Simulation summary

- Sn₂Zn₂Au₂Sc₃ [Cm]: GGA-PBEsol lowest optical phonon frequency at Γ (imaginary shown as negative) 52.58 1/cm
- GaNiTa [Cmcm]: DFT-LDA density of states within about 0.2 eV of the Fermi energy 0.443 states/eV per atom
- Pt₄WSSe₉ [P3m1]: r2SCAN+rVV10 density of states within about 0.4 eV of the Fermi energy 0.209 states/eV per atom
- Sn3Ge3Si2 [R3m]: EV93 density of states within about 0.2 eV of the Fermi energy 0.097 states/eV per atom
- Ge8SiC7 [P3m1], at 1 GPa: r2SCAN+rVV10 theoretical band gap Eg 0.00 eV
- AgAlMo₈Nb₄Ti₂ [C2/m]: GGA-PBEsol density of states within about 0.4 eV of the Fermi energy 0.973 states/eV per atom
- BiLa [P4/mmm], at 6 gigapascals: SCAN density of states within about 0.2 eV of the Fermi energy 0.377 states/eV per atom
- SnZn₃Cu₁₂ [P4/mmm], at 8 gigapascals: r²SCAN relative volume change -4.855 %
- Mg₂Na₂AsP [P4̄m2]: GGA-PBEsol cell volume per atom 21.9 Å³ per atom
- Cu2CdSiTe4 [Aem2]: PET-OMat-S+D3(BJ) (machine-learned potential) VRH shear modulus G 20.13 GPa, E_VRH 53.71 GPa, maximum zone-centre vibrational frequency of the computational cell 339.2 1/cm, energy relative to the I4̄2m ordering 22.21 meV per atom, polycrystalline Poisson's ratio ν (Hill average) 0.334, isotropic aggregate VP 3.702 km/s
- Pt₃CoCa₂ [C2/m]: PBEsol+DMFT largest persistent d-electron local moment in the paramagnet 0.757 Bohr magnetons, largest instantaneous d-shell magnetic moment 1.560 Bohr magnetons, mass enhancement factor 1.681
- CrPt7 [I4/mmm], -3% uniaxial strain along [001]: r²SCAN cell volume per atom 15.0 Å³ per atom
- CrVC [P3̄1m]: r²SCAN formation enthalpy -0.29 eV per atom
- Ta₃SBr₇ [Cm], +3% [010] uniaxial strain, lateral dimensions fixed: r2SCAN+D3(BJ) median of the optical transition energies 5.321 eV, total energy per atom referenced to zero strain 7.152 meV per atom, uniaxial stress (tension positive) 3.016 GPa
- Al2TaC2 [C2/c]: HSE cell volume per atom 11.7 Å³ per atom
- KGaC2O6 [R-3]: r²SCAN median of the optical transition energies 12.75 eV